We ran r2SCAN with semicore states on a Ga atom (bonded to 5 O at 1.84 to 2.03 Å) in non-crystalline In-Ga oxide of metal composition In:Ga = 2:1 (quenched sample no. 3, free of defects) (remark: such values missed their lab check; a learned potential made the glass) and found that its C_Q (e²qQ/h) of ⁷¹Ga is -17.9 MHz.
When a single Sb adatom on graphene is calculated with transition-state theory on r2SCAN+rVV10 (remark: this method missed its lab check on barriers; a barrier under about 0.01 eV isn't resolved; the prefactor is assumed, and may be tenfold off; only a scale, as the barrier is under 3 kT), the Γ_hop per path in the easiest direction at 25 °C is 6.2e+12 s⁻¹, the Γ_hop per path in the easiest direction at 100 °C is 7.8e+12 s⁻¹, the Γ_hop per path in the easiest direction at 250 °C is 1.1e+13 s⁻¹ and the Γ_hop per path in the easiest direction at 400 °C is 1.4e+13 s⁻¹.